Calculated properties

Compound & System & Method & Remark & Arrhenius activation energy for molecular desorption (250 °C) [eV] & log10 of the molecular desorption rate constant in s⁻¹ at 150 °C & log10 of the molecular desorption rate constant in s⁻¹ at 250 °C & log10 of the molecular desorption rate constant in s⁻¹ at 350 °C \\
\hline
OH-terminated amorphous HfO$_2$ (6.7 OH nm⁻²) & tris(methylcyclopentadienyl)yttrium adsorbed on a full inhibitor layer of aniline (bound by aniline + OH* → C6H6N* + H2O; 4.2 per nm²), less one molecule per cell,, cell footprint 1.19 nm² & transition-state theory on rev-vdW-DF2//r²SCAN+rVV10 & not checked against measurements; one patch of a glass that a learned potential made; with estimated vibrations & 0.73 & 9.5 & 11.2 & 12.3 \\
TiN(100) (clean surface) & bis(ethylcyclopentadienyl)ruthenium adsorbed on a full inhibitor layer of diethyl disulfide (bound by Et2S2 → 2 C2H5S*; 2.8 per nm²), less one molecule per cell,, cell footprint 1.78 nm² & transition-state theory on optB88-vdW//r²SCAN+rVV10 & not checked against measurements; with estimated vibrations & 0.87 & 7.9 & 9.9 & 11.2 \\
α-cristobalite SiO$_2$(101) with 4.9 Q³ silanols per nm² & HfCl4 adsorbed on a full inhibitor layer of (dimethylamino)trimethylsilane (bound by SiMe3(NMe2) + H* → SiC3H9* + C2H7N; 2.5 per nm²), less one molecule per cell,, cell footprint 1.63 nm² & transition-state theory on optB88-vdW//r²SCAN+rVV10 & not checked against measurements; with estimated vibrations & 1.21 & 3.8 & 6.5 & 8.4 \\
clean Ru(0001) & tricarbonyl(trimethylenemethane)ruthenium adsorbed on a full inhibitor layer of 1-hexene (bound by BuCHCH2 → C6H11* + ½ H2; 4.4 per nm²), less one molecule per cell,, cell footprint 1.57 nm² & transition-state theory on optB88-vdW//r²SCAN+rVV10 & not checked against measurements; it binds more strongly between the inhibitors; rates may be too high at low temperature; with estimated vibrations & 1.01 & 5.5 & 7.9 & 9.4 \\